Computed values

amorphous SiO2 with 4.1 OH/nm², band of the symmetric C-H stretch of CH3 bonded to O (the higher in wavenumber of 2 such; one mode per cell) at the reacting site after the step O-H* + O-Hf(OMe)3* → (O)2Hf(OMe)2* + MeOH (earlier: Hf(OMe)4 monomer binds at O-H and loses OMe as MeOH), supercell cross-section 1.5 nm² by rev-vdW-DF2 (remark: one small patch, and a learned potential made the glass; the product may have lower forms) → average length of the stretching bonds 1.103 Å